{"compound": "CaZr4Zn5", "space_group": "P4/mmm, #123", "method": "r²SCAN", "ε′(633 nm)": 4.1, "ε2 at 633 nm": 23}